Heusler Pd2HfSn (Fm-3m) by DFT-r2SCAN -> ratio of absorption cross-section to particle volume for a small sphere suspended in water at wavelengths of 400 to 700 nm 15 μm²/μm³, ratio of absorption cross-section to particle volume for a small sphere suspended in water at wavelengths of 700 to 1350 nm 5.1 μm²/μm³
Ga2 Rh3 Zn1 (P3̄m1) by DFT-r2SCAN -> imaginary dielectric function ε2 (interband only) at 0.5 eV 13, imaginary dielectric function ε2 (interband only) at 0.75 eV 14, imaginary dielectric function ε2 (interband only) at 1 eV 16, imaginary dielectric function ε2 (interband only) at 1.25 eV 19, imaginary dielectric function ε2 (interband only) at 1.5 eV 20, imaginary dielectric function ε2 (interband only) at 2 eV 17
In1 Sb1 Sn1 (R3m) by r²SCAN+rVV10 -> imaginary dielectric function ε2 (interband only) at 0.5 eV 64, imaginary dielectric function ε2 (interband only) at 0.75 eV 68, imaginary dielectric function ε2 (interband only) at 1 eV 84, imaginary dielectric function ε2 (interband only) at 1.25 eV 67, imaginary dielectric function ε2 (interband only) at 1.5 eV 47, imaginary dielectric function ε2 (interband only) at 2 eV 29
HfSnMoO6 (P42nm) by DFT-HSE06 -> computed Eg 1.9 eV
Ag15 Pt1 (P6̄m2) by DFT-r2SCAN -> unscreened free-carrier plasma energy ħω_p 7.03 eV, minimum unscreened plasma energy over polarizations 6.61 eV, localised surface plasmon Q factor (−ε1/ε2) for 633 nm light 2.3, solar absorptance of an opaque sample 16 %, T_vis of a 10 nm film 46 %, spectral width of the hyperbolic regime 0.00 eV
Ni3 Sn4 Th3 (I4̄3d) by DFT-r2SCAN -> elastic modulus c11 150 GPa, elastic modulus c12 76.9 GPa, elastic modulus c44 33.5 GPa
Ba2 F4 O3 W1 (Cc) by DFT-HSE06 -> computed Eg 5.3 eV
Au4 In5 Sr1 (C2/m) by DFT-r2SCAN -> R(450 nm) 64 %, R(550 nm) 69 %, R(633 nm) 67 %, R(650 nm) 67 %
Ba1 I1 O6 Y1 (P312) by r²SCAN shifted to the HSE06 gap -> RI at 589 nm (polarization ⊥ c) 1.81, refractive index along the c axis at 589 nm 1.76
S5 Sb1 Y5 (C2/m) by r²SCAN+rVV10 -> ⟨V_Bader⟩(Y) 15.3 Å3, ⟨V_Bader⟩(Sb) 36.6 Å3, ⟨V_Bader⟩(S) 31.3 Å3
C1 N4 Sr4 (Pnma) by r²SCAN shifted to the HSE06 gap -> computed E_onset − Eg 0.39 eV, threshold energy for direct absorption of 10 per micrometer 3.10 eV, α at 589 nm (direct transitions only) 0.00 per μm, ideal PCE at 0.5 μm absorber thickness (direct transitions only) 10.6 %
Ag2 Cl6 Mn1 Tl1 (P1) by r²SCAN+U+rVV10 -> D(EF) 0.19 per eV per atom
Al2 O3 (C2/m) by DFT-r2SCAN -> electron effective mass m* 0.44 m_e
Fe8 Ni1 (I4/mmm) by DFT-r2SCAN -> Fe-3d N(EF) per eV per Fe atom 0.35, Ni-3d N(EF) per eV per Ni atom 0.19
Ge1 In2 Sr1 (P2₁/m) by DFT-r2SCAN -> imaginary dielectric function ε2 (interband only) at 0.5 eV 52, imaginary dielectric function ε2 (interband only) at 0.75 eV 37, imaginary dielectric function ε2 (interband only) at 1 eV 30, imaginary dielectric function ε2 (interband only) at 1.25 eV 27, imaginary dielectric function ε2 (interband only) at 1.5 eV 25, imaginary dielectric function ε2 (interband only) at 2 eV 24
Cu4 Mg1 Ni1 Zn2 (P4/mmm) by DFT-r2SCAN -> average QTAIM charge of Mg 1.58 e, average QTAIM charge of Ni -0.14 e, average QTAIM charge of Cu -0.34 e, average QTAIM charge of Zn -0.05 e